DFT results

| crystal | system | functional | remark | equivalent sphere diameter below which it is more stable than the α (corundum, R-3c) phase (at that phase's density) [nm] |
|---|---|---|---|---|
| Wulff-shaped particle of θ (C2/m) Al2O3 | μ_H2O − E_H2O(gas) = -1.0 eV at 0 K, bulk plus surface energy terms only | r2SCAN on r2SCAN+rVV10 geometries | the same calculation in r2SCAN+rVV10 missed its lab check | 2.3 |